[r²SCAN] PaCoAl [P-62m]: mean atoms-in-molecules (AIM) basin volume for Pa = 21.0 Å3, mean atoms-in-molecules (AIM) basin volume for Co = 19.8 Å3, mean atoms-in-molecules (AIM) basin volume for Al = 10.4 Å3
[r²SCAN] LiBe2AsH2 [P21/m]: effective electron mass at 14° to the [101] direction = 0.43 m_e, effective mass of electrons along the crystallographic b axis = 0.59 m_e, effective electron mass at 9° to the [10−1] direction = 0.69 m_e